the product-side complex on the gas-phase ligand-exchange pathway from SiBr$_4$ + AlH$_3$ to SiHBr$_3$ + AlH$_2$Br (singlet spin state) was studied in ωB97M-V//ωB97X-D3(BJ) (remark: not checked against measurements), where its ΔH_298 with respect to the isolated reactants equals -110.8 kJ mol⁻¹.
Within rev-vdW-DF2, the reaction MoF5* → MoF4* + F* on Si-terminated tetragonal MoSi2(112) (remark: this method missed its lab check; further bonds break past the saddle) is found to have an intrinsic activation energy of the surface step, from the adsorbed reactant of 0.16 eV and an E$_{TS}$ − E(gas-phase reactant) of -2.59 eV.
Lu3SnC (Pm-3m) (r2SCAN structure) was studied in LAK + Boltzmann transport with a constant mean free path (remark: the same calculation in r2SCAN missed its lab check), where its low-field ordinary Hall constant at 295 K (positive if hole-like) equals -6.58 ×10⁻¹⁰ m³/C.
the fragmentation of gaseous Ir(OH)$_3$ into Ir(OH)$_2$ and OH⁻ upon electron capture was studied in ωB97M-V//ωB97X-D3(BJ) (remark: not checked against measurements; a ground state's spin is unsure; spin-contaminated), where its reaction threshold energy from thermochemistry at 0 K equals 1.45 eV.